Calculated properties

compound & symmetry & system & functional & remark & total magnetisation of a 16-atom cell strained 0% in tension [μ_B] & total magnetisation of a 16-atom cell strained 1% in tension [μ_B] & total magnetisation of a 16-atom cell strained 2.5% in tension [μ_B] & total magnetisation of a 16-atom cell strained 5% in tension [μ_B] & total magnetisation of a 16-atom cell strained 7.5% in tension [μ_B] & total magnetisation of a 16-atom cell strained 10% in tension [μ_B] \\
\hline
InP & F-43m & ordered alloy with C substituting for 1 of 8 In atoms, neutral In7CP8 supercell, space group R3m, uniaxial tension along [111], all other stress components relaxed & r²SCAN & the cell distorts with no load, and only one orientation of that was followed & 0.63 & 0.71 & 0.74 & 0.77 & 0.79 & 0.83 \\